| crystal | space group | theory | shear modulus [GPa] | Young's modulus [GPa] |
|---|---|---|---|---|
| AuPd₄ | I4/m | r2SCAN | 47 | 129 |
| Sc₃SiN | P4/mbm | r2SCAN | 77 | 192 |
| CuPtNa | Imma | r2SCAN | 50 | 128 |
| Ni₇Y₃Ge₄ | Immm | r2SCAN | 67 | 171 |